Calculated properties

Crystal & Symmetry & Theory & Result & measured \\
\hline
Ac2SeF4 & R-3m & r²SCAN & energy above the convex hull 0.0 meV per atom; atomization energy per atom 5.97 eV atom⁻¹; ρ_calc 7.81 g/cc; formation energy with SOC -4.096 eV atom⁻¹ & - \\
CsTl2MnCl5 & I4/mcm & r2SCAN+U+rVV10 & electron effective mass m* 0.85 m_e & - \\
AgInSnSe4 & Imma, no. 74 & HSE & calculated band gap Eg 0.62 eV & AgInSnSe4 (tetragonal): band gap 0.94 eV \\
LiSrMgSn2 & I-4m2, no. 119 & r²SCAN & unscreened Drude ħω_p 3.81 eV; minimum unscreened ħω_p over polarizations 3.20 eV; lowest plasmon frequency 11.83 eV; solar-weighted absorptance of an optically thick sample 53 %; daylight transmittance of a 10 nm film 27 %; hyperbolic bandwidth 0.25 eV & - \\
CaBe2Ge2-type NdNi2As2 & - & r²SCAN & incompressibility 129 GPa & - \\
NaInF3 & C2/m & HSE & calculated band gap Eg 3.42 eV & - \\
Sr2MnPdO6 & R-3m, no. 166 & r2SCAN+U & magnetization M 0.00 μB/atom & - \\
CaCu2Al4 & Pnma, no. 62 & r²SCAN & average Ca Bader charge 1.36 e; average Cu Bader charge -2.46 e; average Al Bader charge 0.89 e & - \\